DFT results

crystal & symmetry & case & theory & remark & result \\
\hline
Sn$_{4}$PSe$_{3}$ & I4/mmm, tetragonal & - & HSE & - & theoretical electronic band gap 0.00 eV \\
Mn$_{2}$CrGeS$_{6}$ & R3, rhombohedral & neutral missing manganese atom (site 1 of 2), 30-atom supercell & PBEsol+DMFT & - & maximum PM-phase persistent d-shell moment 4.036 μB; largest instantaneous d-shell magnetic moment 4.144 μB \\
FeBi$_{2}$HfO$_{6}$ & P2$_{1}$/c, monoclinic & - & HSE & - & cell length a 5.567 Å; b 6.036 Å; c lattice constant 9.523 Å; crystal density 9.450 g/cm3; average distance from each atom to its closest neighbor 2.111 Å; ∠(a, c) of the conventional cell 124.7 deg \\
Pt$_{12}$PdIn$_{3}$ & P4/mmm, tetragonal & - & GGA-PBEsol & - & density of states N(E) averaged over approximately E$_{F}$ ± 0.4 eV 0.825 states/eV per atom \\
Y$_{5}$PtAu$_{4}$ & P4/mmm, tetragonal & (101) surface plane, t$_{film}$ = 10.4 Å & HSE12s & - & density of states N(E) averaged over approximately E$_{F}$ ± 0.2 eV 0.525 states/eV per atom \\
ordered MgMo$_{0.5}$W$_{0.5}$N$_{2}$ & C2/m, monoclinic & - & GGA-PBEsol & - & theoretical electronic band gap 0.81 eV \\
PdNiF$_{6}$ & R$\bar{3}$, rhombohedral & nickel-site copper, substitution level 1/4 & r²SCAN+rVV10 & - & theoretical maximum gap around the Fermi energy 0.530 eV; theoretical energy gap between occupied and unoccupied states 0.000 eV \\
CrMoCN & P$\bar{3}$m1, trigonal & (11$\bar{2}$0) surface plane, t$_{film}$ = 5.5 Å & r²SCAN & doubtful & magnetic moment 0.24 μB per atom \\